formula	symmetry	system	method	remark	result
ordered MgS<sub>0.2</sub>Se<sub>0.2</sub>Te<sub>0.6</sub>	R3m	+1.6% uniaxial strain along [0001]	DFT (LDA)	-	mean atomic volume 29.5 Å^3/atom
CuNi<sub>2</sub>Sc<sub>3</sub>	P4/mmm	-	DFT-PBEsol	-	density of states within about 0.2 eV of the Fermi energy 0.684 states/eV per atom; VRH shear modulus G 48.24 GPa; VRH Young's modulus 126.5 GPa; elastic modulus C<sub>11</sub> 167.3 GPa; elastic modulus C<sub>12</sub> 88.97 GPa; elastic modulus C<sub>13</sub> 79.01 GPa
Cu<sub>2</sub>Mo	I4/mmm	-	DFT-PBEsol	-	bulk modulus B 205 GPa
Al<sub>5</sub>Pt<sub>4</sub>Rh	P4/mmm	-	PET-OMat-S (machine-learned potential)	-	elastic modulus C<sub>44</sub> 77.86 GPa; Poisson's ratio (Hill) 0.427
Sr2CaSnTe4	P2/m	-	DFT-PBEsol	without LO-TO splitting	highest-frequency Γ mode without LO–TO splitting 180 1/cm
ordered ZnS<sub>0.8</sub>Te<sub>0.2</sub>	R3m	at 3 GPa	M06	-	theoretical bandgap 1.77 eV
ZnAl<sub>2</sub>Se<sub>4</sub> (zinc aluminum selenide)	P-42m	+0.75% uniaxial strain along [110]	PBEsol+U	-	total (electronic + ionic) dielectric constant 9.4
Cd3PbSe4	Pmmm	-	r2SCAN+SOC	-	E<sub>f</sub> -0.61 eV/atom
MoN<sub>3</sub>Sc	Ama2	-	PET-OMat-S (machine-learned potential)	-	bulk modulus B 134 GPa
CNb<sub>2</sub>Zn	P6<sub>3</sub>/mmc	-	WC	-	theoretical bandgap 0.00 eV
BrCl<sub>2</sub>OV	C2/m	-	r2SCAN+D3(BJ)	-	⟨d<sub>NN</sub>⟩ (V site, 2-fold coordination) 1.782 Å
ordered LiBeP<sub>0.5</sub>Sb<sub>0.5</sub>	P4mm	-	DFT-r2SCAN	doubtful	phonon thermal conductivity along the c-axis at 300 K 2.348 W/mK
CuAu-ordered Ga2AsP	P-4m2	1 + 1 superlattice	PET-OMat-S (machine-learned potential)	-	mean atomic volume 22.3 Å^3/atom
CdPb<sub>6</sub>Se<sub>7</sub>	I4/mmm	+1% biaxial strain in the (110) plane, other dimensions held	DFT-HSE06	-	mean nearest-neighbor separation 2.916 Å; shortest Cd–neighbor distance in the first coordination shell 2.759 Å; longest Cd bond length in the first coordination shell 3.101 Å
AgCd2GaTe4	I-42m	-0.5% biaxial strain in the (001) plane	DFT-r2SCAN	-	strain-induced change in total energy 0.222 meV/atom; average in-plane stress (tensile positive) -0.219 GPa
AlCoSb	F-43m	-	DFT-HSE06	-	theoretical bandgap 0.00 eV
V2TiWS8	Pmm2	-	HSE06+D3(BJ)	-	E<sub>f</sub> -1.14 eV/atom
CrB-type YGe	Cmcm	-2.4% uniaxial strain along [100]	PET-OMat-S (machine-learned potential)	-	mean atomic volume 22.7 Å^3/atom
Co<sub>2</sub>Cu<sub>3</sub>Pt	P-6m2	-	MACE-MPA-0 (machine-learned potential)	-	mean atomic volume 12.5 Å^3/atom
PdTi<sub>3</sub>	I4/mmm	-	OFR2	-	E<sub>f</sub> -0.22 eV/atom
ordered NbAs<sub>0.25</sub>P<sub>0.75</sub>	C2	-0.75% biaxial strain in the (001) plane	DFT-r2SCAN	-	longest P bond length in the first coordination shell 2.577 Å; relative change in the (001) interplanar spacing 0.324 %
HfTiC2	P4/mmm	-	PET-OMAD-S (machine-learned potential)	-	mean atomic volume 11.2 Å^3/atom
AgF<sub>8</sub>LuSr<sub>2</sub>	I4/mmm	-	DFT-PBEsol	-	elastic modulus C<sub>33</sub> 143.5 GPa; elastic modulus C<sub>44</sub> 26.87 GPa; Poisson's ratio (Hill) 0.336; longitudinal sound velocity v<sub>l</sub> (polycrystalline) 4.558 km/s; aggregate shear-wave velocity V<sub>S</sub> 2.264 km/s; elastic Debye temperature θ<sub>D</sub> 308.1 K
Sr2Ca2MgCdAs2Sb2	Cm	-	DFT-PBEsol	-	longitudinal sound velocity v<sub>l</sub> (polycrystalline) 4.005 km/s; aggregate shear-wave velocity V<sub>S</sub> 2.316 km/s; elastic Debye temperature θ<sub>D</sub> 250.4 K